| Compound | Symmetry | System | Theory | Result | experimental value |
|---|---|---|---|---|---|
| RbCdAsF$_6$ | P312 | - | r2SCAN meta-GGA | conduction-band effective mass 4.40 m0 | - |
| FrLi(NH2)2 | P6222 | - | r2SCAN + spin-orbit coupling | spin-splitting energy ΔE (VB) 2 meV; valence-band spin-splitting coefficient α 0.10 eV Å; conduction band spin-splitting energy 0.00 meV | - |
| AgGe$_5$Te$_6$ | C2/m | - | r2SCAN+rVV10 | centroid of the occupied Te 5s PDOS (E$_F$ = 0) -11.32 eV; Te 5p orbital occupancy per atom 4.2; centroid of the occupied Te 5p PDOS (E$_F$ = 0) -2.97 eV | - |
| Tl3GdBr6 | C2 | - | HSE06 hybrid DFT | calculated E$_g$ (direct) 4.05 eV; calculated band gap including spin-orbit coupling 3.69 eV | - |
| SnAs | I4mm | 119Sn Mössbauer spectrum | r2SCAN+rVV10 | Sn IS vs. CaSnO$_3$ or SnO$_2$ 2.46 mm/s; Mössbauer quadrupole splitting of tin 0.30 mm/s; electric field gradient V$_{zz}$ at Sn -3.62 ×10²¹ V/m²; η$_Q$(Sn) 0.00 | - |
| BaSr$_4$In$_2$ | R-3m | - | r2SCAN meta-GGA | resistivity × MFP, worst axis 648 ×10⁻¹⁶ Ω m² | - |
| ScMnPd$_2$ | P4/mmm | - | r2SCAN meta-GGA | maximum local spin magnetic moment μ$_{spin}$ within a sphere 4.07 μB | - |
| RuOF | P4$_1$2$_1$2 | - | r2SCAN meta-GGA | Ru 4d orbital occupancy per atom 6.3; centroid of the occupied Ru 4d PDOS (E$_F$ = 0) -2.29 eV; O 2p orbital occupancy per atom 4.8; centroid of the occupied O 2p PDOS (E$_F$ = 0) -5.58 eV; F 2p orbital occupancy per atom 5.6; centroid of the occupied F 2p PDOS (E$_F$ = 0) -7.16 eV | - |
| La$_2$ScInO | P4/mmm | - | r2SCAN meta-GGA | ε$_2$ at 3 eV excluding the intraband (Drude) term 9.6; ε$_2$ at 5 eV excluding the intraband (Drude) term 5.1 | - |
| Au | I4/mmm | - | r2SCAN meta-GGA | real part of the dielectric function at 633 nm -8.9; imaginary permittivity ε″ at 633 nm 4.0 | - |
| RbNa2Sn2I7 | Imm2 | - | r2SCAN+rVV10 | atomic volume 40.4 Å³ per atom | - |
| Ca2Ru2Ga2C | C2/m | - | r2SCAN meta-GGA | second-order elastic constant C$_{46}$ 4.4 GPa | - |
| CuAg$_2$Au$_6$ | C2/m | - | r2SCAN meta-GGA | real part of the dielectric function at 633 nm -11; imaginary permittivity ε″ at 633 nm 3.6 | - |
| In | Cmcm | - | r2SCAN meta-GGA | ρ$_{calc}$ 7.15 g cm⁻³ | In (distorted ccp, I4/mmm): density = 7.31 g/cm³ |
| BaFe$_2$(P$_2$O$_7$)$_2$ | C2/c | - | HSE06 hybrid DFT | calculated E$_g$ (direct) 3.95 eV | - |
| Tl$_3$CeSb$_2$Se$_6$ | C2/m | - | HSE06 hybrid DFT | calculated energy band gap 1.13 eV | - |